{"formula": "PtNi4", "sg": "I4/m", "xc": "hybrid DFT (HSE06)", "density of states N(E) averaged over approximately E_F ± 0.2 eV [states/eV per atom]": 0.381, "spin polarisation in the vicinity of the Fermi level [%]": -44.27, "maximum atom-resolved spin moment [Bohr magnetons]": 0.987}